Computed values

When interstitial C in HfTi2N4 (space group Cmcm) is calculated with r2SCAN, the binding energy of one added C atom is -0.97 eV, the volume that one added C atom takes up is 9.1 Å³ and the change of the cell's net moment with one C atom added is 0.00 μB.
We ran r2SCAN+U on Ba3VO6 (space group Cmc21) and found that its formation energy is -2.80 eV per atom.
When rhombohedral Bi3 Cd5 O12 (space group R-3) is calculated with r2SCAN, the bulk modulus is 118 GPa.
When Sc3TlN (space group Pm-3m) is calculated with r2SCAN+rVV10, the density is 6.71 g/cm³, the energy above competing phases is -113 meV/atom, the cohesive energy is 5.21 eV/atom and the states at Fermi level is 0.45 per eV per atom.